Computed values

| Formula | Symmetry | Case | Functional | Remark | Result |
|---|---|---|---|---|---|
| ZrHf2Ca3Sb6 | Cm, No. 8 | - | HSE06 | - | density of states within about 0.4 eV of the Fermi level 0.207 states/eV per atom; energy of mixing from CaZrSb2 and CaHfSb2 in the R3m structure 0.195 meV/atom |
| V2NbTa3C6 | P3m1, No. 156 | - | HISS | - | density of states within about 0.4 eV of the Fermi level 0.282 states/eV per atom |
| Pt9NiMn2 | P-3m1, No. 164 | +2.4% isotropic strain within the (0001) plane | PBEsol | - | density of states within about 0.4 eV of the Fermi level 1.128 states/eV per atom; spin polarisation near the Fermi level 0.07 %; largest spin moment on one atom 3.778 μB; energy relative to the unstrained cell 21.41 meV/atom; mean in-plane stress, positive in tension 9.330 GPa |
| WV2 | Fmmm, No. 69 | - | LAK | - | density of states within about 0.4 eV of the Fermi level 1.152 states/eV per atom |
| Au3Nb2 | Fmmm, No. 69 | - | r2SCAN | - | density of states within about 0.4 eV of the Fermi level 0.687 states/eV per atom |
| Al3Rh2Re | P4/mmm, No. 123 | - | LDA | - | density of states within about 0.4 eV of the Fermi level 0.540 states/eV per atom |
| AuSrO2 | R-3m, No. 166 | - | r2SCAN+D3(BJ)-ATM | - | density of states within about 0.4 eV of the Fermi level 1.136 states/eV per atom |
| Cu3Cr | Pm-3m, No. 221 | - | optB86b-vdW | - | density of states within about 0.4 eV of the Fermi level 0.483 states/eV per atom; largest spin moment on one atom 3.435 μB |
| Cr2WO8 | P-3m1, No. 164 | at the lattice parameters of WMo2O8 | TASK | - | density of states within about 0.4 eV of the Fermi level 0.345 states/eV per atom |
| AlIn5N3P3 | P3m1, No. 156 | - | TM | - | density of states within about 0.4 eV of the Fermi level 0.065 states/eV per atom |
| Sn2InCu6Rh3 | C2/m, No. 12 | [010]–[100] shear strain: +4.5% | optB86b-vdW | - | density of states within about 0.4 eV of the Fermi level 0.381 states/eV per atom |
| In3N2P | P3m1, No. 156 | +3% strain along [11-20], no Poisson relaxation | PBEsol | - | density of states within about 0.4 eV of the Fermi level 0.077 states/eV per atom; energy relative to the unstrained cell 7.595 meV/atom; uniaxial stress, positive in tension 4.273 GPa |
| NbZrN2 | P-6, No. 174 | - | HSE06 | - | density of states within about 0.4 eV of the Fermi level 0.320 states/eV per atom |
| HfZr3Ga4Sb4 | I4mm | - | OFR2 | - | density of states within about 0.4 eV of the Fermi level 0.643 states/eV per atom |
| Pt2CuAl | P4/mmm | - | r2SCAN+SOC | - | density of states within about 0.4 eV of the Fermi level 0.210 states/eV per atom |
| Pd4NiCoFe2P4 | I-42m, No. 121 | - | mTASK | - | density of states within about 0.4 eV of the Fermi level 0.326 states/eV per atom |
| Ga3Y6Mg2Si | I4mm, No. 107 | - | HSE06 | - | density of states within about 0.4 eV of the Fermi level 0.487 states/eV per atom |
| HfYP2 | C2/m, No. 12 | - | HSE06 | - | density of states within about 0.4 eV of the Fermi level 0.296 states/eV per atom |
| La8AgAuAl2 | I4/mmm | +4.5% shear strain between [100] and [001] | vdW-DF-C09 | - | density of states within about 0.4 eV of the Fermi level 1.035 states/eV per atom; energy relative to the unstrained cell 5.720 meV/atom; shear stress 1.439 GPa |
| HfNb3Ti2N6 | P3m1 | - | PBEsol | - | density of states within about 0.4 eV of the Fermi level 0.349 states/eV per atom; shear modulus (Hill average) 170.6 GPa; Young's modulus (Hill average) 432.8 GPa; elastic constant C11 578.4 GPa; elastic constant C12 178.8 GPa; elastic constant C13 165.1 GPa |
| ZrIr2Ga | I4/mmm | - | vdW-DF-cx | - | density of states within about 0.4 eV of the Fermi level 0.264 states/eV per atom |
| Be3Fe | P4/mmm, No. 123 | - | rev-vdW-DF2 | not the ground state | density of states within about 0.4 eV of the Fermi level 0.539 states/eV per atom; largest spin moment on one atom 0.995 μB |
| Zr3HfY4Sb4 | C2/m, No. 12 | - | r2SCAN | - | density of states within about 0.4 eV of the Fermi level 0.897 states/eV per atom; highest zone-centre vibration of the computed cell 220.2 cm⁻¹; energy of mixing from YZrSb and YHfSb in the I4/mmm structure -0.146 meV/atom |
| AlB2-type TaB2 | P6/mmm | - | r2SCAN+rVV10 | - | density of states within about 0.4 eV of the Fermi level 0.326 states/eV per atom |